fluorinated monoclinic HfO2(-111), with 18.3 F per nm², Hf atom (bonded to 4 Cl, and to 2 F of the surface) of intact adsorbed HfCl4, coverage 0.76 per nm²; PBEsol ΔSCF on r²SCAN+rVV10 geometries (remark: not checked against measurements; the surface is metastable, as it has a lower form; partly dissociated, with a bond stretched by over 18%; a bond of the surface opens; less sure for a transition metal in a compound); shift in Hf 4f7/2 core ionisation energy relative to hafnium attached to 4 Cl in HfCl4 gas -0.69 eV